When Ag2SbTe2Se in Cmc2_1, No. 36 is calculated with r2SCAN+rVV10, the elastic modulus c44 is 10.2 GPa, the elastic modulus c55 is 0.8 GPa and the elastic modulus c66 is 5.5 GPa.

When Sc5Ga4 in C2/m, No. 12 is calculated with r²SCAN, the elastic modulus c11 is 131 GPa, the elastic modulus c12 is 56.4 GPa, the elastic modulus c13 is 41.8 GPa, the elastic modulus c22 is 129 GPa, the elastic modulus c23 is 60.0 GPa and the elastic modulus c33 is 140 GPa.

When Co2ZrGe4O12 in P4/nbm, No. 125 is calculated with r2SCAN+U, the elastic modulus c11 is 230 GPa, the elastic modulus c12 is 119 GPa, the elastic modulus c13 is 101 GPa, the elastic modulus c33 is 240 GPa, the elastic modulus c44 is 63.4 GPa and the elastic modulus c66 is 63.6 GPa.

We ran r²SCAN on NaAlGe in P4/nmm and found that its elastic modulus c11 is 102 GPa, its elastic modulus c12 is 22.4 GPa, its elastic modulus c13 is 17.5 GPa, its elastic modulus c33 is 67.3 GPa, its elastic modulus c44 is 23.1 GPa and its elastic modulus c66 is 20.6 GPa.

When Mn3CrSn2(PO4)6 in P1, No. 1 is calculated with r2SCAN+U, the elastic modulus c45 is 0.8 GPa, the elastic modulus c46 is 9.3 GPa and the elastic modulus c56 is 12.9 GPa.

We ran r²SCAN on CaGa4O7 in C2/c, No. 15 and found that its elastic modulus c11 is 155 GPa, its elastic modulus c12 is 87.6 GPa, its elastic modulus c13 is 79.3 GPa, its elastic modulus c22 is 183 GPa, its elastic modulus c23 is 78.4 GPa and its elastic modulus c33 is 200 GPa.

We ran r²SCAN on Zr5Bi in Cmmm, No. 65 and found that its elastic modulus c11 is 116 GPa, its elastic modulus c12 is 66.3 GPa, its elastic modulus c13 is 105 GPa, its elastic modulus c22 is 149 GPa, its elastic modulus c23 is 62.4 GPa and its elastic modulus c33 is 115 GPa.

We ran r²SCAN on TaPdPtCu in I-4m2, No. 119 and found that its elastic modulus c11 is 288 GPa, its elastic modulus c12 is 224 GPa, its elastic modulus c13 is 192 GPa, its elastic modulus c33 is 367 GPa, its elastic modulus c44 is 102 GPa and its elastic modulus c66 is 154 GPa.

We ran r2SCAN+rVV10 on Tl2GeSe3 in P-1 and found that its elastic modulus c11 is 46.5 GPa, its elastic modulus c12 is 9.0 GPa, its elastic modulus c13 is 11.5 GPa, its elastic modulus c22 is 37.6 GPa, its elastic modulus c23 is 16.0 GPa and its elastic modulus c33 is 46.5 GPa.

We ran r²SCAN on Ba13Nb14O42 in P-1, No. 2 and found that its elastic modulus c24 is 9.8 GPa, its elastic modulus c25 is 5.8 GPa, its elastic modulus c26 is 12.2 GPa, its elastic modulus c34 is -17.9 GPa, its elastic modulus c35 is 1.2 GPa and its elastic modulus c36 is 2.9 GPa.

We ran r2SCAN+rVV10 on C4H12Cu2F4N2O4 in C2/c and found that its elastic modulus c11 is 44.1 GPa, its elastic modulus c12 is 14.7 GPa, its elastic modulus c13 is 12.1 GPa, its elastic modulus c22 is 63.8 GPa, its elastic modulus c23 is 22.5 GPa and its elastic modulus c33 is 28.7 GPa.

When RbPbIO6 in P6_322, No. 182 is calculated with r²SCAN, the elastic modulus c11 is 128 GPa, the elastic modulus c12 is 78.9 GPa, the elastic modulus c13 is 17.5 GPa, the elastic modulus c33 is 38.9 GPa and the elastic modulus c44 is 13.2 GPa.

We ran r²SCAN on ZnAl2SeS3 in P1, No. 1 and found that its elastic modulus c44 is 43.6 GPa, its elastic modulus c55 is 43.5 GPa, its elastic modulus c66 is 42.2 GPa, its elastic modulus c14 is 0.3 GPa, its elastic modulus c15 is -2.9 GPa and its elastic modulus c16 is 2.5 GPa.

When YFeAl3 in Pnma, No. 62 is calculated with r²SCAN, the elastic modulus c44 is 83.3 GPa, the elastic modulus c55 is 50.4 GPa and the elastic modulus c66 is 72.8 GPa.

We ran r²SCAN on CeY3S6 in P2_1/m, No. 11 and found that its elastic modulus c46 is 2.1 GPa.

When Nb3Mo3SnGe in R3, No. 146 is calculated with r²SCAN, the elastic modulus c15 is 0.1 GPa.